Computed values

r2SCAN run on La2AlO4 (I4/mmm), (112) surface finished: electron work function = 2.33 eV
DD-RSH-CAM with spin-orbit coupling run on BeGaAsTe (P3m1) finished: calculated bandgap energy = 1.57 eV
r2SCAN+rVV10 run on Na3AgTe2 (Ibam), (001) surface finished: surface energy per unit area = 0.35 J m⁻²
HSE06 run on YBiO3 (R-3) finished: formation energy from the elements = -2.34 eV atom⁻¹
HSE06 run on KCd3InTe5 (P213) finished: formation energy from the elements = -0.57 eV atom⁻¹
Boltzmann equation in r2SCAN run on Cs2Al2CH2Te3 (P2/c), temperature: 300 finished: mean relative phonon linewidth at 300 K (r2SCAN) = 12.8 %
HSE06 run on ScHf2Ir2PtSnBiTe (Cm) finished: calculated bandgap energy = 0.80 eV
HSE06 run on Cs2K4Pd3C6 (C2/m) finished: calculated direct gap E_g^dir = 2.38 eV
r2SCAN run on TiTaC2 (P42/mmc) finished: net spin moment = 0.00 μB per atom
r2SCAN+U run on Zr11VO24 (P1) finished: rigidity modulus = 87 GPa, Young's modulus = 229 GPa
r2SCAN+U run on Mg6ZnVO8 (P4/mmm), (100) facet finished: surface energy per unit area = 1.08 J m⁻²
Meep, on r2SCAN run on HfGe (Cmcm), gap: HSE06, wavelength: 450, period: 100, width: 30, height: 150 finished: WGP extinction ratio at 450 nm = 26.1 dB, wire-grid polarizer transmittance at 450 nm = 75 %